Simulation summary

Formula & Case & Theory & Remark & Aluminum-27 A-tensor principal value closest to zero [MHz] & Aluminum-27 A-tensor principal value ranked second by magnitude [MHz] & Largest-magnitude principal component of A(²⁷Al) [MHz] \\
\hline
2H-aluminium nitride & germanium-for-aluminum substitution neighboring a carbon-for-nitrogen substitution, charge -1, spin 1/2, about Cs symmetry, nucleus: Al with 4 N at 1.88 to 1.90 Å, 5.23 Å from the atom with the most spin, mean of 2 alike & HSE06 & this charge is never the stable one; the isotropic part lacks core polarization & 11.0 & 11.1 & 12.4 \\